r2SCAN gives a regular Si-O bond near the interface of SiO2 on GaN(1-100) (1.3 Å into the amorphous SiO2 from interface 1, total charge 0, reaction: among the atoms of Si-O + a free H atom, a step that forms O-H) (remark: one path at one site in one model; a more direct path may be much lower; not checked against measurements) a transition-state energy with respect to the separated neutral site and free H atom of 0.91 eV.

ωB97M-V/SMD//B3LYP-D4 predicts that the transition state in the aqueous cleavage of the Ge-H bond of Ge(SiH3)3-H (a cluster model of SiGe) by F⁻ with NH4⁺ (3 further explicit waters, etchant at 1 mol/L, its parts already together, direct path with no adduct; at this point: Ge-F forms, Ge-H breaks and H transfer) has a WBI(Ge–H_leaving) of 0.26, an IAO net charge q(Ge) of the central atom of 0.21 e, an IAO charge on the leaving H of -0.20 e and a Wiberg bond order of the Ge–F bond being formed of 0.36.

scalar-relativistic r²SCAN predicts that a neutral Hf atom interacting with a neutral Tl atom in vacuum (lowest electronic state found) has a HOMO eigenvalue at an interatomic distance of 1 Å of -4.07 eV, a HOMO eigenvalue at an interatomic distance of 1.1 Å of -4.34 eV, a HOMO eigenvalue at an interatomic distance of 1.2 Å of -4.56 eV, a HOMO eigenvalue at an interatomic distance of 1.3 Å of -4.27 eV, a HOMO eigenvalue at an interatomic distance of 1.4 Å of -3.94 eV and a HOMO eigenvalue at an interatomic distance of 1.5 Å of -3.62 eV.

optB88-vdW//rev-vdW-DF2 predicts that surface decomposition of CH3CO* to CH3C* + O* on the Al termination of NiAl(100) (remark: the same calculation in rev-vdW-DF2 missed its lab check) has an activation energy from the adsorbed reactant of 0.30 eV.

r²SCAN + T-matrix and Boltzmann transport gives a substitutional sulfur impurity at the oxygen site in corundum-type Ga2O3 (neutral, averaged over directions) (remark: this method missed its lab check) a κ_lat(300 K) at a defect concentration of 1×10¹⁷ cm⁻³ of 16.3 W/m-K, a κ_lat(300 K) at a defect concentration of 1×10¹⁸ cm⁻³ of 16.3 W/m-K, a phonon thermal conductivity at 300 K and a defect density of 1 × 10¹⁹ cm⁻³ of 16.1 W/m-K, a phonon thermal conductivity at 300 K and a defect density of 1 × 10²⁰ cm⁻³ of 14.6 W/m-K and a κph (T = 300 K, n_def = 1 × 10²¹ cm⁻³) of 9.58 W/m-K.

r2SCAN gives Cl at a Σ = 13 (31-40)[0001] symmetric tilt GB in hexagonal close-packed Ru (one solute atom per 0.83 nm²) (remark: only its sign was checked against measurements; the host has moments that may be an artifact) a Rice-Wang change in work of separation per solute atom, solute at its most stable site on either fracture surface (negative if embrittling) of -4.67 eV and a work of separation with solute minus that without, per area (solute at the most stable site of either fracture surface) of -0.90 J/m².

RPBE//r²SCAN+rVV10 predicts that the removal of one surface atom as NbF3(g) on bare Nb(110) following fluorine adsorption, 6.5 × 10¹⁴ cm⁻² F added (0.92 nm² cell) (remark: not checked against measurements; an upper bound) has a removal energy at the easiest site found, with any ligands taken from the surface of 5.77 eV.

PBEsol on rescaled r²SCAN geometries gives a free-standing 1.16 nm thick (100) film of Mo3Si (Pm-3n, #223) (9 atomic layers, both faces Mo/Si-terminated) an electronic density of states at the Fermi energy, N(EF) of 0.591 states/(eV atom).

r²SCAN+rVV10//rev-vdW-DF2 gives the reaction Rh(acac)(CO)2* → Rh(acac)(CO)* + CO* on Rh(211) precovered with 5.6 Al per nm² (1.78 nm² cell, acac: acetylacetonate) (remark: the same calculation in rev-vdW-DF2 missed its lab check on clean surfaces' barriers; it may split as it lands; the slab's lower magnetic state isn't used) an activation energy from the adsorbed reactant of 0.17 eV.

r2SCAN predicts that a defect pair of a substitutional gallium impurity at the aluminum site and a substitutional boron impurity at the aluminum site in AlN (charge +1, C1 symmetry) has a mean separation of the defect's boron atom from 3 neighbouring nitrogen atoms of 1.528 angstrom and a total spin magnetic moment of 1 μB.

HSE06-D3(BJ) on r²SCAN+rVV10 geometries gives one B atom interacting with a free-standing 1H-WS2 monolayer containing one V_S on its top face (remark: r2SCAN+rVV10 missed the one such barrier measured; bonds of the sheet break open; only between two bound sites, not for getting free; partly strain, at r2SCAN+rVV10's lattice constant) a ΔE‡ for passage from above, landing-site reference of 2.93 eV and an activation energy for crossing the sheet upward from its landing site of 0.82 eV.

r²SCAN-D4/SMD//B3LYP-D4 predicts that the aqueous cleavage of the Si-H bond of SiH-H on an edge of a ten-atom cage cut from silicon and capped with H, as on a (100) face (a cluster model of silicon) by OH⁻ with N(CH3)4⁺ (3 further explicit waters, etchant at 1 mol/L, its parts already together, associative path) (remark: this method missed its lab check; B3LYP-D4 and ωB97M-V disagree, so the saddle may be misplaced) has an activation free energy at 25 °C (largest rise from the reactants or any earlier minimum) of 54.5 kJ/mol and a common logarithm of the transition-state theory (TST) rate per bond per second with 1 molar pre-associated etchant at 25 °C of 3.2.